Simulation summary

Within LDA, the point defect Ge_Sn in ordered HfSn0.5Si0.5O4 [I-4m2] (1 in 4) is found to have a unit-cell parameter a of 6.608 angstrom, a unit-cell parameter c of 6.265 angstrom, an average bond length at the dopant site (4 nearest neighbors) of 1.729 angstrom and a relative change in mean atomic volume of -1.599 %.